6H-SiC in P63mc, started as P63mc (form 1); DFT-r2SCAN; relative total energy (R3m phase taken as zero): -0.35 meV atom⁻¹